DFT results

Calculations on interstitial H near the interface of Al2O3 on As-terminated In0.5Ga0.5As(001) (1.2 Å into the In0.5Ga0.5As from interface 2, the lower As-terminated (001) face of In0.5Ga0.5As against Al2O3, bonded to 1 As at charge +1, bonded to 1 As at charge -1) with HISS (remark: one site in one model; shallow levels aren't counted; includes a wider rearrangement of the stack) yield a stable charge with the Fermi level at the VBM of In0.5Ga0.5As of 1 e and a stable charge with the Fermi level at the CBM of In0.5Ga0.5As of -1 e.